Calculated properties

DFT-PBEsol gives the (110) surface of ordered TaW<sub>0.8</sub>Mo<sub>0.2</sub> (space group P4/mmm) (9.1 Å slab) (remark: doubtful) a density of electronic states g(E) within roughly 0.2 eV on either side of the Fermi level of 0.749 states/eV per atom.

r2SCAN+D3(BJ)-ATM predicts that a sheet of CdI<sub>2</sub> (cadmium iodide) (space group R-3m) (2-layer slab) has a calculated electronic band gap of 2.8 eV. Measurements on bulk CdI2 (phase not stated) find a band gap of 3.48 eV.

DFT-PBEsol gives the (010) surface of Mg2SiO4 (space group Fddd) (7.0 Å film) an IP of 7.2 eV.

CHGNet 0.3.0 (machine-learned potential) gives the (101) face of Eu1 Fe2 P2 (space group I4/mmm) (7.1 Å thick) an E<sub>surf</sub> of 0.8 J/m^2.